Computed values

crystal & symmetry & functional & result \\
\hline
Tl2Ni3F8 (thallium nickel fluoride) & C2/m & r²SCAN+U & electron occupation of the 2p subshell per fluorine atom 5.7; VBM-referenced center of mass of the occupied F 2p partial DOS -3.40 eV \\
Sr3BiFe2O9 (strontium bismuth iron oxide) & P-3m1 & r²SCAN+U & electron occupation of the 2p subshell per oxygen atom 5.2; centre of gravity of the occupied O 2p states with respect to the Fermi energy -2.87 eV \\
RbSbF5 & P1 & r²SCAN & electron occupation of the 2p subshell per fluorine atom 5.6; VBM-referenced center of mass of the occupied F 2p partial DOS -3.51 eV \\
Pd3Au13 intermetallic & Amm2 & r²SCAN & electron occupation of the 4d subshell per palladium atom 9.5; centre of gravity of the occupied Pd 4d states with respect to the Fermi energy -2.09 eV; electron occupation of the 5d subshell per gold atom 9.8; centre of gravity of the occupied Au 5d states with respect to the Fermi energy -4.16 eV \\
K2URuO6 & Fm-3m & r²SCAN & electron occupation of the 3p subshell per potassium atom 5.9; centre of gravity of the occupied K 3p states with respect to the Fermi energy -13.14 eV; electron occupation of the 6d subshell per uranium atom 1.7; centre of gravity of the occupied U 6d states with respect to the Fermi energy -4.81 eV; electron occupation of the 5f subshell per uranium atom 2.5; centre of gravity of the occupied U 5f states with respect to the Fermi energy -3.59 eV \\
Sr2Rh4Sn3Bi intermetallic & P-4m2 & r²SCAN & electron occupation of the 6s subshell per bismuth atom 1.7; centre of gravity of the occupied Bi 6s states with respect to the Fermi energy -11.58 eV; electron occupation of the 6p subshell per bismuth atom 3.4; centre of gravity of the occupied Bi 6p states with respect to the Fermi energy -3.53 eV \\
Ba7Sn3N2 (barium tin nitride) & Cmmm & r²SCAN & electron occupation of the 5p subshell per barium atom 6.0; centre of gravity of the occupied Ba 5p states with respect to the Fermi energy -13.67 eV; electron occupation of the 5s subshell per tin atom 1.7; centre of gravity of the occupied Sn 5s states with respect to the Fermi energy -6.55 eV; electron occupation of the 5p subshell per tin atom 3.7; centre of gravity of the occupied Sn 5p states with respect to the Fermi energy -1.17 eV \\
NiTiWO6 (nickel titanium tungsten oxide) & P-31c & r²SCAN+U & electron occupation of the 2p subshell per oxygen atom 4.9; VBM-referenced center of mass of the occupied O 2p partial DOS -2.68 eV \\
V10Si6C & P-31m & r²SCAN & electron occupation of the 3d subshell per vanadium atom 4.1; centre of gravity of the occupied V 3d states with respect to the Fermi energy -2.29 eV; electron occupation of the 3p subshell per silicon atom 3.0; centre of gravity of the occupied Si 3p states with respect to the Fermi energy -3.99 eV; electron occupation of the 2p subshell per carbon atom 3.3; centre of gravity of the occupied C 2p states with respect to the Fermi energy -4.49 eV \\
BaCuZn4 & C2/m & r²SCAN & electron occupation of the 5p subshell per barium atom 6.0; centre of gravity of the occupied Ba 5p states with respect to the Fermi energy -14.01 eV; electron occupation of the 3d subshell per copper atom 9.8; centre of gravity of the occupied Cu 3d states with respect to the Fermi energy -3.31 eV; electron occupation of the 3d subshell per zinc atom 10; centre of gravity of the occupied Zn 3d states with respect to the Fermi energy -7.49 eV \\
C13H9CdNO4 & C2/c & r²SCAN+rVV10 & electron occupation of the 2p subshell per carbon atom 2.7; VBM-referenced center of mass of the occupied C 2p partial DOS -4.38 eV; electron occupation of the 2p subshell per oxygen atom 4.8; VBM-referenced center of mass of the occupied O 2p partial DOS -2.64 eV \\
YCrTiO6 (yttrium chromium titanium oxide) & Cc & r²SCAN+U & electron occupation of the 2p subshell per oxygen atom 4.8; VBM-referenced center of mass of the occupied O 2p partial DOS -2.83 eV \\
KGd(SO4)2·H2O & P2_1/c & r²SCAN & electron occupation of the 3p subshell per potassium atom 6.0; VBM-referenced center of mass of the occupied K 3p partial DOS -10.83 eV; electron occupation of the 5d subshell per gadolinium atom 1.1; VBM-referenced center of mass of the occupied Gd 5d partial DOS -3.99 eV; electron occupation of the 4f subshell per gadolinium atom 7.1; VBM-referenced center of mass of the occupied Gd 4f partial DOS -2.44 eV \\
Hf5C4N & Immm & r²SCAN & electron occupation of the 5d subshell per hafnium atom 2.6; centre of gravity of the occupied Hf 5d states with respect to the Fermi energy -4.08 eV; electron occupation of the 2p subshell per carbon atom 3.4; centre of gravity of the occupied C 2p states with respect to the Fermi energy -3.32 eV; electron occupation of the 2p subshell per nitrogen atom 4.2; centre of gravity of the occupied N 2p states with respect to the Fermi energy -4.77 eV \\
C14H12N4O5 & P-1 & r²SCAN+rVV10 & electron occupation of the 2p subshell per nitrogen atom 2.5; VBM-referenced center of mass of the occupied N 2p partial DOS -6.58 eV \\
Co4Al13 & C2/m & r²SCAN & electron occupation of the 3d subshell per cobalt atom 8.1; centre of gravity of the occupied Co 3d states with respect to the Fermi energy -2.36 eV; electron occupation of the 3p subshell per aluminum atom 2.2; centre of gravity of the occupied Al 3p states with respect to the Fermi energy -4.65 eV \\
V12Co intermetallic & R-3m & r²SCAN & electron occupation of the 3d subshell per vanadium atom 4.0; centre of gravity of the occupied V 3d states with respect to the Fermi energy -1.54 eV; electron occupation of the 3d subshell per cobalt atom 7.8; centre of gravity of the occupied Co 3d states with respect to the Fermi energy -2.48 eV \\
K2SnSb2Se6 & P-3 & r²SCAN+rVV10 & electron occupation of the 3p subshell per potassium atom 6.0; VBM-referenced center of mass of the occupied K 3p partial DOS -13.69 eV; electron occupation of the 5s subshell per tin atom 1.3; VBM-referenced center of mass of the occupied Sn 5s partial DOS -7.73 eV; electron occupation of the 5p subshell per tin atom 2.0; electron occupation of the 5s subshell per antimony atom 1.8 \\
Ba5Au4 intermetallic & P2_1/c & r²SCAN & electron occupation of the 5p subshell per barium atom 6.0; centre of gravity of the occupied Ba 5p states with respect to the Fermi energy -14.49 eV; electron occupation of the 5d subshell per gold atom 9.8; centre of gravity of the occupied Au 5d states with respect to the Fermi energy -4.67 eV \\
Fe6NiGe (iron nickel germanide) & C2/m & r²SCAN & electron occupation of the 3d subshell per iron atom 6.8; centre of gravity of the occupied Fe 3d states with respect to the Fermi energy -2.87 eV; electron occupation of the 3d subshell per nickel atom 8.7; centre of gravity of the occupied Ni 3d states with respect to the Fermi energy -3.22 eV; electron occupation of the 4s subshell per germanium atom 1.5; centre of gravity of the occupied Ge 4s states with respect to the Fermi energy -10.14 eV \\
Y2Pt4Ge3Sb & P-4m2 & r²SCAN & electron occupation of the 4p subshell per germanium atom 2.9; centre of gravity of the occupied Ge 4p states with respect to the Fermi energy -4.16 eV; electron occupation of the 5s subshell per antimony atom 1.6; centre of gravity of the occupied Sb 5s states with respect to the Fermi energy -10.26 eV; electron occupation of the 5p subshell per antimony atom 3.3; centre of gravity of the occupied Sb 5p states with respect to the Fermi energy -4.64 eV \\
Zr2PtGe (zirconium platinum germanide) & P2_1/m & r²SCAN & electron occupation of the 4d subshell per zirconium atom 3.0; centre of gravity of the occupied Zr 4d states with respect to the Fermi energy -2.23 eV; electron occupation of the 5d subshell per platinum atom 8.8; centre of gravity of the occupied Pt 5d states with respect to the Fermi energy -4.18 eV; electron occupation of the 4s subshell per germanium atom 1.4; centre of gravity of the occupied Ge 4s states with respect to the Fermi energy -8.98 eV \\
BaSr7Nb8O24 (barium strontium niobium oxide) & Pm-3m & r²SCAN & electron occupation of the 5p subshell per barium atom 5.9; centre of gravity of the occupied Ba 5p states with respect to the Fermi energy -14.30 eV; electron occupation of the 4d subshell per niobium atom 3.0; centre of gravity of the occupied Nb 4d states with respect to the Fermi energy -5.52 eV; electron occupation of the 2p subshell per oxygen atom 5.0; centre of gravity of the occupied O 2p states with respect to the Fermi energy -6.09 eV \\
Hf2Ru5ZnB2 & P4/mbm & r²SCAN & electron occupation of the 5d subshell per hafnium atom 2.8; centre of gravity of the occupied Hf 5d states with respect to the Fermi energy -2.78 eV; electron occupation of the 4d subshell per ruthenium atom 7.4; centre of gravity of the occupied Ru 4d states with respect to the Fermi energy -2.52 eV; electron occupation of the 3d subshell per zinc atom 9.9; centre of gravity of the occupied Zn 3d states with respect to the Fermi energy -6.93 eV \\